- extra O atom at an interstitial site near the amorphous HfO2/amorphous InGaZn4O7 interface, 0.5 Å into the amorphous InGaZn4O7 from interface 1, bonded to 1 Ga + 1 Hf + 1 O at charge 0, bonded to 1 Ga + 1 Hf + 2 Zn at charge -2: TASK (remark: one site in one model; a metastable level in HSE06; the glass itself may hold the carrier; the same calculation in HSE06 missed its lab check) transition level above valence band of amorphous InGaZn4O7 (0/-1) 0.95 eV, transition level above valence band of amorphous InGaZn4O7 (-1/-2) 0.87 eV
- Sn replacing Zn near the interface of an amorphous Al2O3 layer on amorphous InGaZn4O7, 0.3 Å deep in a-InGaZn4O7, measured from interface 1: TASK (remark: one site in one model; a metastable level in HSE06; the glass itself may hold the carrier; the same calculation in HSE06 missed its lab check) transition level above valence band of amorphous InGaZn4O7 (+2/+1) 2.11 eV, transition level above valence band of amorphous InGaZn4O7 (+1/0) 1.57 eV